Calculated properties

Cs2ThSnS4 (P2/m) by SevenNet-0 (machine-learned potential) → energy of formation -1.35 eV/atom
In2H2I3Br (Fmm2) by r²SCAN (remark: without LO-TO splitting) → top optical phonon 1436 cm-1
SnGeSi6 (Pmm2), +3% shear, axes [010] and [001] by SevenNet-0 (machine-learned potential) → lowest optical phonon at the zone centre (negative if imaginary) 78.67 cm⁻¹
Eu4Pt (P2/m) by GGA-PBEsol → density of states within about 0.2 eV of the Fermi level 2.106 states/eV per atom, spin polarisation near the Fermi level 75.74 %, shear modulus (Hill average) 9.87 GPa, Young's modulus (Hill average) 25.44 GPa, largest spin moment on one atom 6.863 μB, Poisson's ratio (Hill average) 0.289
Ni2AuCu (Cmmm) by LDA → energy of formation 0.10 eV/atom
TiZrInGa (P4mm) by OFR2 → energy of formation -0.42 eV/atom
Hf2CrN3 (Immm) by HSE → lowest optical phonon at the zone centre (negative if imaginary) 140.5 cm⁻¹
BaLaZn2Sb2 (P-3m1) by vdW-DF3-opt2 (remark: doubtful: it includes the strain energy of another functional's geometry) → energy of formation -0.72 eV/atom